DFT results

crystal & space group & case & method & near-Fermi-level density of states (DOS, window half-width ≈ 0.4 eV) [states/eV per atom] \\
\hline
SiC & Imm2 & neutral C vacancy (site 3 of 3), 30-atom cell & DFT (PBEsol) & 0.134 \\